{"compound": "CsAuThTe3", "space_group": "Cmcm, no. 63", "system": "197Au nuclear gamma resonance (NGR) spectrum", "method": "r2SCAN+rVV10", "quadrupole splitting (Au) [mm/s]": -0.40, "field gradient Vzz (Au) [×10²¹ V/m²]": -3.81, "field gradient's asymmetry (Au)": 0.04}
{"compound": "Fe4Ir2InSi", "space_group": "P-4m2, no. 115", "method": "r2SCAN + spin-orbit coupling", "orbital moments (spins along c, Ir) [μB]": 0.025, "orbital moments (spins along c, Si) [μB]": -0.004, "orbital moments (spins along a, Ir) [μB]": 0.045, "orbital moments (spins along a, Si) [μB]": -0.005}
{"compound": "Be2SnSiAs4", "space_group": "I-4, no. 82", "system": "point defect V_Be, site 2c at 0 0.5 0.25", "method": "DD-RSH-CAM", "remark": "further charges may be stable", "transition level above valence band (+2/0) [eV]": 0.12, "transition level below conduction band (+2/0) [eV]": 1.21, "transition level above valence band (0/-1) [eV]": 0.30, "transition level below conduction band (0/-1) [eV]": 1.04, "transition level above valence band (-1/-2) [eV]": 0.52, "transition level below conduction band (-1/-2) [eV]": 0.82}
{"compound": "GdClF2", "space_group": "Cmcm, no. 63", "method": "r2SCAN + spin-orbit coupling", "magnetic anisotropy constant [MJ/m³]": 0.098, "magnetic anisotropy energy [meV per magnetic atom]": 0.040}
{"compound": "AgAu2Bi", "space_group": "P4/mmm, no. 123", "system": "197Au nuclear gamma resonance (NGR) spectrum", "method": "r2SCAN", "quadrupole splitting (Au) [mm/s]": -0.52, "field gradient Vzz (Au) [×10²¹ V/m²]": -4.66, "field gradient's asymmetry (Au)": 0.54}